Simulation summary

* AgIn2Sn2 in I4mm, tetragonal, In_Ag^{×}, 25-atom cell, from the pure elements: DFT-HSE06 (remark: doubtful: it includes the strain energy of another functional's geometry) E_f 0.24 eV
* corundum-type In2O3 in R-3c, (0001) surface, 7.3 Å film: WC conduction band minimum below the vacuum level 5.53 eV; vs experiment: In2O3 (Ia-3): electron affinity = 4.5 eV
* SrCa2Cu9 in C2/m, Ag substituting for Cu (site 2 of 3), 1 in 27: WC electronic density of states near the Fermi level (within about 0.4 eV) 0.427 states/eV per atom
* Ca2Cu2AsSb in P-6m2, hexagonal: DFT-HSE06 (remark: doubtful: it includes the strain energy of another functional's geometry) formation energy per atom -0.85 eV atom⁻¹